With r2SCAN, we obtain for Cu₃Te₂ [P4/nmm] a density of 7.37 g cm⁻³, a ΔE vs. competing phases of 45 meV atom⁻¹, a crystal binding energy relative to isolated atoms of 3.28 eV atom⁻¹ and a N(EF) of 0.39 per eV per atom.

With r2SCAN, we obtain for B₂CaO₆Sn [R-3] a formation energy from the elements of -2.6 eV atom⁻¹.

Calculations on CsNi2Sb2 [I4/mmm] with r2SCAN yield a density of 5.97 g cm⁻³, a ΔE vs. competing phases of 70 meV atom⁻¹, a crystal binding energy relative to isolated atoms of 3.29 eV atom⁻¹ and a N(EF) of 0.51 per eV per atom.

Calculations on the (10-10) facet of Ga₄Mo₂Zr₃ [P6₃/mcm] with r2SCAN yield a surface energy γ of 1.7 J m-2.